Calculated properties

When hexagonal Ca2CrAl3 (No. 194) is calculated with DFT (r2SCAN), the mean atoms-in-molecules (AIM) charge on Ca is 1.29 e, the mean atoms-in-molecules (AIM) charge on Cr is -0.37 e and the mean atoms-in-molecules (AIM) charge on Al is -0.73 e.
We ran DFT (r2SCAN) on Sc2Pd3Au4 (C2/m) and found that its mean atoms-in-molecules (AIM) charge on Sc is 1.70 e, its mean atoms-in-molecules (AIM) charge on Pd is -0.38 e and its mean atoms-in-molecules (AIM) charge on Au is -0.56 e.
We ran r2SCAN+rVV10 on triclinic C7H2BrF4NO (No. 2) and found that its mean atoms-in-molecules (AIM) charge on C is 0.47 e, its mean atoms-in-molecules (AIM) charge on H is 0.38 e, its mean atoms-in-molecules (AIM) charge on O is -0.75 e, its mean atoms-in-molecules (AIM) charge on N is -0.64 e, its mean atoms-in-molecules (AIM) charge on Br is 0.06 e and its mean atoms-in-molecules (AIM) charge on F is -0.67 e.
We ran DFT (r2SCAN) on tetragonal Pd4CuIn3 (No. 123) and found that its mean atoms-in-molecules (AIM) charge on Pd is -0.53 e, its mean atoms-in-molecules (AIM) charge on Cu is 0.18 e and its mean atoms-in-molecules (AIM) charge on In is 0.65 e.